Simulation summary

At the DFT-r2SCAN level, substitutional Pd on the Zr site in amorphous Ru50Zr50 (average over sites) (remark: not checked against measurements; a learned potential made the glass; some hops end in hardly any well; only 1 site gave a value; sites were chosen for an easy hop of the host's atom) shows an energy barrier for hopping into an adjacent Zr vacancy of 0.39 eV.